First-principles data

We ran r2SCAN + defect scattering theory on interstitial N in CuAl (C2/m) (cell with β = 125°) (remark: not checked against measurements) and found that its residual resistivity in the dilute limit (averaged over directions) is 17.3 μΩ cm per at.%, its residual resistivity in the dilute limit (along a) is 23.1 μΩ cm per at.%, its residual resistivity in the dilute limit (along b) is 12.2 μΩ cm per at.% and its residual resistivity in the dilute limit (along c) is 16.6 μΩ cm per at.%.
When SiH4* → SiH3* + H* on Mo(110) precovered with 5.3 Cl/nm² (1.12 nm² cell) is calculated with rev-vdW-DF2 (remark: not checked against measurements; the layer rearranges into a higher form than its reference, and a lower one may exist; it may split as it lands), the reaction energy (each species adsorbed separately) is -0.51 eV.
We ran HSE06 ΔSCF on r2SCAN geometries on the indium-magnesium pair (In(Zn)–Mg(Zn)) in wurtzite ZnO (charge +1, atom: O with 1 Mg at 1.99 Å, 2 Zn at 2.01 Å and 1 In at 2.06 Å, 2.0 Å from the defect) (remark: such values missed their lab check) and found that its core-level O 1s binding-energy shift (relative to the perfect crystal) is 0.85 eV.
When a single Ir adatom at a B-type step on Ir(111) with W in every other edge site is calculated with transition-state theory on RPBE with r2SCAN+rVV10's prefactor (remark: the same calculation in r2SCAN+rVV10 missed its lab check on barriers; the added element's arrangement is assumed), the rate per path of hopping on the terrace (25 °C) is 1400 s⁻¹, the rate per path of hopping on the terrace (100 °C) is 100000 s⁻¹, the rate per path of hopping on the terrace (250 °C) is 1.4e+07 s⁻¹ and the rate per path of hopping on the terrace (400 °C) is 2.1e+08 s⁻¹.